{"compound": "initially clean Cu(110) with 2.8 Br atoms added per nm²", "system": "recoil ejection of Br from the surface, kick along the outward normal to the Br atom, which has 2 Br-Cu bonds to the surface and is outermost, 0.72 nm² cell at 0 K, one trajectory after a recoil of 3.941 eV", "method": "r2SCAN molecular dynamics", "gain in potential energy (at 17.18 fs) [eV]": 0.62, "gain in potential energy (at 37.69 fs) [eV]": 1.54, "gain in potential energy (at 62.6 fs) [eV]": 2.32, "gain in potential energy (at 87.82 fs) [eV]": 2.81, "gain in potential energy (at 123.06 fs) [eV]": 3.05, "gain in potential energy (at 158.93 fs) [eV]": 3.14}
{"compound": "reconstructed amorphous SiO2 surface with free OH, with 4.1 HCl/nm² added", "system": "recoil ejection of SiCl2 from the surface, kick along the outward normal to the group SiCl2 as a whole, which has 2 Si-O bonds to the surface and whose Si lies 1.29 Å below the highest atom, 1.45 nm² cell at 0 K, one trajectory after a recoil of 32.21 eV", "method": "r2SCAN molecular dynamics", "remark": "a learned potential made the glass", "gain in potential energy (at 6.83 fs) [eV]": 2.54, "gain in potential energy (at 13.76 fs) [eV]": 5.78, "gain in potential energy (at 20.9 fs) [eV]": 8.59, "gain in potential energy (at 29.68 fs) [eV]": 11.31, "gain in potential energy (at 37.76 fs) [eV]": 13.29, "gain in potential energy (at 47.78 fs) [eV]": 14.15}
{"compound": "m-ZrO2(-111) (bare, then O exchanged for 2 Br, 6.8/nm²)", "system": "recoil ejection of ZrBr3 from the surface, kick along the outward normal to the group ZrBr3 as a whole, which has 3 Zr-Br bonds to the surface and whose Zr lies 2.12 Å below the highest atom, 1.33 nm² cell at 0 K, one trajectory after a recoil of 2.348 eV", "method": "r2SCAN molecular dynamics", "remark": "may be off, as the trajectory didn't conserve energy well", "gain in potential energy (at 545.03 fs) [eV]": 1.24, "gain in potential energy (at 701.02 fs) [eV]": 0.92}
{"compound": "reconstructed OH-terminated amorphous InGaZnO4 after addition of HF at 5.2 per nm²", "system": "recoil ejection of F from the surface, kick along the outward normal to the F atom, which has 1 F-Zn bond to the surface and lies 0.69 Å below the highest atom, 1.16 nm² cell at 0 K, one trajectory after a recoil of 6.383 eV", "method": "r2SCAN molecular dynamics", "remark": "the fragment may still share charge with the slab where its flight was stopped; a learned potential made the glass", "gain in potential energy (at 6.78 fs) [eV]": 0.44, "gain in potential energy (at 13.95 fs) [eV]": 0.97, "gain in potential energy (at 20.32 fs) [eV]": 1.51, "gain in potential energy (at 28.45 fs) [eV]": 2.17, "gain in potential energy (at 37.25 fs) [eV]": 2.77, "gain in potential energy (at 46.25 fs) [eV]": 3.23}
{"compound": "initially bare TiN(100), then modified (N replaced by O: 1.4 per nm²)", "system": "recoil ejection of Ti from the surface, kick along the outward normal to the Ti atom, which has 4 Ti-N and 1 Ti-O bonds to the surface and lies 0.20 Å below the highest atom, 0.71 nm² cell at 0 K, one trajectory after a recoil of 8.854 eV", "method": "r2SCAN molecular dynamics", "gain in potential energy (at 9.01 fs) [eV]": 0.95, "gain in potential energy (at 18.96 fs) [eV]": 2.39, "gain in potential energy (at 28.37 fs) [eV]": 3.95, "gain in potential energy (at 42.15 fs) [eV]": 5.56, "gain in potential energy (at 58.84 fs) [eV]": 6.55, "gain in potential energy (at 81.29 fs) [eV]": 7.32}
{"compound": "bare Co(0001)", "system": "recoil ejection of Co from the surface, kick along the outward normal to the Co atom, which has 9 Co-Co bonds to the surface and is outermost, 0.63 nm² cell at 0 K, one trajectory after a recoil of 6.708 eV", "method": "r2SCAN molecular dynamics", "gain in potential energy (at 108.7 fs) [eV]": 5.55, "gain in potential energy (at 140.84 fs) [eV]": 5.77, "gain in potential energy (at 175.39 fs) [eV]": 5.99}
{"compound": "fluorinated α-Al2O3(0001), with 15.3 bridging F per nm², then modified (O replaced by 2 F: 0.7 per nm²)", "system": "recoil ejection of AlF from the surface, kick along the outward normal to the group AlF as a whole, which has 3 Al-F bonds to the surface and whose Al lies 1.63 Å below the highest atom, 1.37 nm² cell at 0 K, one trajectory after a recoil of 17.78 eV", "method": "r2SCAN molecular dynamics", "gain in potential energy (at 77.67 fs) [eV]": 14.82, "gain in potential energy (at 104.21 fs) [eV]": 13.84}
{"compound": "In0.5Ga0.5As(110) surface without adsorbates", "system": "recoil ejection of Ga from the surface, kick 25° from the outward normal at a random open azimuth to the Ga atom, which has 3 Ga-As bonds to the surface and lies 0.84 Å below the highest atom, 1.46 nm² cell at 0 K, one trajectory after a recoil of 7.027 eV", "method": "r2SCAN molecular dynamics", "gain in potential energy (at 13.35 fs) [eV]": 0.59, "gain in potential energy (at 26.7 fs) [eV]": 1.83, "gain in potential energy (at 44.28 fs) [eV]": 2.65, "gain in potential energy (at 60.37 fs) [eV]": 3.03, "gain in potential energy (at 77.48 fs) [eV]": 3.51, "gain in potential energy (at 99.28 fs) [eV]": 4.04}
{"compound": "p(2×2)-reconstructed Si(100) (initially bare, buckled dimers) after an uptake of 13.5 F atoms nm⁻²", "system": "one impact of a neutral 25 eV Ar atom, incident along the normal, aimed at a point 0.1 Å from the highest atom, which is F, on a line that passes 0.10 Å from F 1.0 Å above the top and 1.01 Å from Si 0.2 Å below the top, slab at 0 K, depths below the host's highest atom, negative above it", "method": "r2SCAN molecular dynamics", "remark": "one trajectory, not a mean", "gain in potential energy (at 509.2 fs) [eV]": 9.46}
{"compound": "β-Si3N4(0001) carrying 6.0 nm⁻² NH2 and 6.0 nm⁻² NH, NH2-to-F exchanged at 4.0 nm⁻²", "system": "one impact of a neutral 25 eV Ar atom, incident along the normal, on a line that passes 1.43 Å from F 0.2 Å below the top and 1.64 Å from H 0.8 Å below the top, slab at 0 K, depths below the host's highest atom, negative above it", "method": "r2SCAN molecular dynamics", "remark": "one trajectory, not a mean", "gain in potential energy (at 277.3 fs) [eV]": 5.42}
{"compound": "amorphous HfO2 loaded with 5.0 nm⁻² HCl, starting from the bare surface", "system": "recoil ejection of HfCl3 from the surface, kick along the outward normal to the group HfCl3 as a whole with ligands that it shared with its neighbours, which has 3 Hf-O and 2 Cl-Hf bonds to the surface and whose Hf lies 2.27 Å below the highest atom, 1.19 nm² cell at 0 K, one trajectory after a recoil of 11.77 eV", "method": "r2SCAN molecular dynamics", "remark": "may be off, as the trajectory didn't conserve energy well; a learned potential made the glass", "gain in potential energy (at 231.97 fs) [eV]": 7.71, "gain in potential energy (at 280.81 fs) [eV]": 7.72, "gain in potential energy (at 336.7 fs) [eV]": 7.23}
{"compound": "monolayer of MoS2", "system": "one impact of a neutral 25 eV F atom, incident along the normal, aimed at a point 0.1 Å from the highest Mo atom, on a line that passes 1.77 Å from S at the top and 1.80 Å from S at the top, slab at 0 K, depths below the host's highest atom, negative above it", "method": "r2SCAN molecular dynamics", "remark": "one trajectory, not a mean", "gain in potential energy (at 25.1 fs) [eV]": 12.05, "gain in potential energy (at 32.8 fs) [eV]": 4.06, "gain in potential energy (at 39.5 fs) [eV]": 6.99, "gain in potential energy (at 46.4 fs) [eV]": 8.67, "gain in potential energy (at 60.6 fs) [eV]": 10.58, "gain in potential energy (at 68 fs) [eV]": 11.98}
{"compound": "freestanding 1LG", "system": "one impact of a neutral 50 eV Ar atom, incident at 75° from the normal, on a line that passes 1.77 Å from C at the top and 1.39 Å from C at the top, slab at 0 K, depths below the host's highest atom, negative above it", "method": "r2SCAN molecular dynamics", "remark": "one trajectory, not a mean", "gain in potential energy (at 25.9 fs) [eV]": 0.61, "gain in potential energy (at 30.1 fs) [eV]": 0.91, "gain in potential energy (at 50.7 fs) [eV]": 3.13, "gain in potential energy (at 69.2 fs) [eV]": 2.73, "gain in potential energy (at 91.2 fs) [eV]": 1.83, "gain in potential energy (at 113.1 fs) [eV]": 1.92}